Calculated properties

## (100) monoclinic Zr3TiO8 surface in P21, no. 4
r2SCAN+rVV10 results
surface energy: 1.67 J/m2

## rhombohedral LaBiFe2O6 in R3, no. 146
r2SCAN+U results
largest atomic moment: 3.93 μB
magnetisation: 0.00 T
lead of parallel spins over the best other order: -234 meV per magnetic atom

## (311) cubic Sr2TiGeO6 surface in Fm-3m, no. 225
r²SCAN results
surface energy: 1.21 J/m2

## orthorhombic TiNbO4 in P21212, no. 18
r2SCAN+U results
volume: 11.3 Å³/atom